{"formula": "GeAsSe", "case": "neutral As-on-Ge antisite (site 1 of 2) in a sheet, 24-atom cell", "xc": "PBEsol", "remark": "doubtful: the moment doesn't fit the electron count, so bands are partly filled on this k-mesh", "net spin moment of the cell [μB]": 0.501, "largest spin moment on one atom [μB]": 0.038}
{"formula": "orthorhombic Si3GeO8", "sg": "#65", "case": "substitutional Bi on the Si site (BiSi) (site 2 of 2), site fraction 1/6", "xc": "PBE+D3", "remark": "doubtful: the moment doesn't fit the electron count, so bands are partly filled on this k-mesh", "net spin moment of the cell [μB]": 0.749, "largest spin moment on one atom [μB]": 0.134}
{"formula": "orthorhombic AlBN2", "sg": "#26", "case": "substitutional Si on the B site (SiB), site fraction 1/8", "xc": "PBEsol", "net spin moment of the cell [μB]": 1, "largest spin moment on one atom [μB]": 0.101}
{"formula": "tetragonal SnSi3", "sg": "#115", "case": "neutral Si self-interstitial (Si_i), 32 atoms/cell", "xc": "PBEsol", "remark": "doubtful: the moment doesn't fit the electron count, so bands are partly filled on this k-mesh", "net spin moment of the cell [μB]": 0.672, "largest spin moment on one atom [μB]": 0.050}
{"formula": "α-SnS", "sg": "Pnma", "case": "Ga substituting for Sn, 6.25% Ga", "xc": "rev-vdW-DF2", "remark": "doubtful", "net spin moment of the cell [μB]": 0.333, "largest spin moment on one atom [μB]": 0.086}
{"formula": "Zn3Al2S6", "sg": "R3", "case": "As substituting for S (site 3 of 4), 1 in 18", "xc": "PBEsol", "net spin moment of the cell [μB]": 1, "largest spin moment on one atom [μB]": 0.331}
{"formula": "GaAl5N6", "sg": "P31m", "case": "neutral N vacancy (site 3 of 3), 36-atom cell", "xc": "RPBE+D3", "net spin moment of the cell [μB]": 1, "largest spin moment on one atom [μB]": 0.144}
{"formula": "ScGa3Al2N6", "sg": "Cm", "case": "neutral N vacancy (next to 2 Al and 2 Ga), 36-atom cell", "xc": "PBEsol", "remark": "doubtful", "net spin moment of the cell [μB]": 0.331, "largest spin moment on one atom [μB]": 0.050}